{"formula": "Sr3Al2O6", "sg": "Pa-3", "xc": "r2SCAN+rVV10", "computed energy gap [eV]": 4.59, "experimental value": "band gap = 6.3 eV"}
{"formula": "Ag1 Al1 Hg2 Se4", "sg": "I-42m, tetragonal", "xc": "the RPA on the bulk modulus (on r2SCAN's orbitals)", "bulk modulus in the random-phase approximation [GPa]": 56.8}
{"formula": "Al1 W2", "sg": "P4_2/mnm, tetragonal", "case": "(221)-oriented surface", "xc": "r²SCAN", "surface energy σ [J m⁻²]": 2.95}
{"formula": "LaAsSe3", "sg": "Pna21", "xc": "the RPA on the bulk modulus (on r2SCAN's orbitals)", "bulk modulus in the random-phase approximation [GPa]": 48.3}
{"formula": "F7 Li4 Sc1", "sg": "P-1, triclinic", "xc": "r²SCAN", "density [g/cm3]": 2.46, "formation energy with respect to competing phases [meV/atom]": 96, "E_coh [eV/atom]": 4.82}
{"formula": "In1 Ru3 V2", "sg": "P4/mmm, tetragonal", "xc": "r²SCAN", "E_f [eV/atom]": -0.30}
{"formula": "Ag2 Mg1 Se4 Sn1", "sg": "P-42m, tetragonal", "xc": "AFQMC on cohesion (against r2SCAN)", "AFQMC correction to the cohesive energy [eV/atom]": 0.04}
{"formula": "Cs2 Ga1 Li3 O4", "sg": "Ibam, orthorhombic", "xc": "HSE", "computed direct gap E_g^dir [eV]": 5.54, "bandgap calculated with spin–orbit coupling (SOC) [eV]": 5.51}